formula; system; theory; remark; out-of-plane IR intensity per cell [km/mol]
α-cristobalite SiO2(101) with 4.9 single silanols per nm²; band of the umbrella of CH3 bonded to C (2 modes per cell) at the reacting site after the step O-SiMe3* + AlMe2(OiPr) → O-AlMe(OiPr)* + SiMe4 (earlier: SiMe3(NMe2) binds at O-H and loses NMe2 as HNMe2), 1.6 nm² cell; r²SCAN+rVV10; "not checked against measurements; the product may have lower forms"; 15